HSE06 on r2SCAN geometries run on amorphous multicomponent oxide with In, Ga and Zn cations in a mole ratio of 2:1:2, O atom (bonded to 2 In and 1 Zn at 1.91 to 2.06 Å), defect-free, quenched sample 5 (remark: such values missed their lab check; a learned potential made the glass) finished: quadrupole coupling C_Q of ¹⁷O = 5.17 MHz
LAK on r2SCAN geometries run on glassy In2O3, O atom (bonded to 4 In; 3.76 Å from the defect) at interstitial H (charge -1; as a hydroxyl; nearest metals In at 2.6 Å, In at 2.7 Å, In at 2.7 Å, In at 2.8 Å and In at 2.9 Å) (remark: such values missed their lab check; a learned potential made the glass; it may ionize in a larger cell; metals trap two of the electrons, and in HSE06 such forms are almost never as stable as charge +1; includes a lasting rearrangement of the glass) finished: quadrupole coupling C_Q of ¹⁷O = 2.57 MHz
HSE06 on r2SCAN geometries run on non-crystalline Ga-Zn oxide of metal composition Ga:Zn = 2:1, O atom (bonded to 3 Ga; 2.59 Å from the defect) at an O vacancy (charge 0; the missing O was bonded to 3 Ga; nearest metals Ga at 1.4 Å, Ga at 1.5 Å, Ga at 2.8 Å, Ga at 3.4 Å and Ga at 3.6 Å) (remark: such values missed their lab check; a learned potential made the glass; includes a lasting rearrangement of the glass) finished: quadrupole coupling C_Q of ¹⁷O = 6.74 MHz
r2SCAN run on non-crystalline In-Zn oxide of metal composition In:Zn = 1:5, O atom (bonded to 2 In and 2 Zn; 3.05 Å from the defect) at an O vacancy (charge 0; the missing O was bonded to 2 In and 2 Zn; nearest metals Zn at 1.7 Å, In at 1.9 Å, In at 2.3 Å, Zn at 2.3 Å and Zn at 2.9 Å) (remark: such values missed their lab check; a learned potential made the glass; it may ionize in a larger cell) finished: quadrupole coupling C_Q of ¹⁷O = 3.21 MHz, field-gradient asymmetry η = 0.65
r2SCAN run on non-crystalline In-Ga oxide of metal composition In:Ga = 1:5, O atom (bonded to 3 Ga; 2.55 Å from the defect) at interstitial H (charge -1; as H on metal; nearest metals Ga at 1.6 Å, Ga at 1.7 Å, Ga at 2.7 Å, Ga at 3.1 Å and Ga at 3.1 Å) (remark: such values missed their lab check; a learned potential made the glass; usually not the lowest form at this charge) finished: quadrupole coupling C_Q of ¹⁷O = 5.82 MHz, field-gradient asymmetry η = 0.17
HSE06 on r2SCAN geometries run on glassy Ga2O3, O atom (bonded to 3 Ga; 3.10 Å from the defect) at an O vacancy (charge 0; the missing O was bonded to 3 Ga; nearest metals Ga at 1.6 Å, Ga at 1.8 Å, Ga at 2.1 Å, Ga at 3.1 Å and Ga at 3.3 Å) (remark: such values missed their lab check; a learned potential made the glass) finished: quadrupole coupling C_Q of ¹⁷O = 4.58 MHz
HSE06 on r2SCAN geometries run on amorphous In-Ga-Zn oxide (In:Ga:Zn = 3:2:1), O atom (bonded to 3 In and 1 Zn; 3.84 Å from the defect) at an O vacancy holding one H (charge +1; as H on metal; the missing O was bonded to 2 In, 1 Ga and 1 Zn; nearest metals In at 2.0 Å, In at 2.1 Å, Ga at 2.7 Å, Zn at 2.9 Å and Zn at 3.0 Å) (remark: such values missed their lab check; a learned potential made the glass) finished: quadrupole coupling C_Q of ¹⁷O = 5.56 MHz
r2SCAN run on amorphous multicomponent oxide with In, Ga and Zn cations in a mole ratio of 10:1:1, O atom (bonded to 2 In and 1 Ga; 3.65 Å from the defect) at interstitial H (charge +1; as a hydroxyl; nearest metals In at 2.7 Å, In at 2.7 Å, In at 2.7 Å, In at 3.2 Å and In at 3.2 Å) (remark: such values missed their lab check; a learned potential made the glass; the structure isn't a minimum in HSE06) finished: quadrupole coupling C_Q of ¹⁷O = 3.94 MHz, field-gradient asymmetry η = 0.35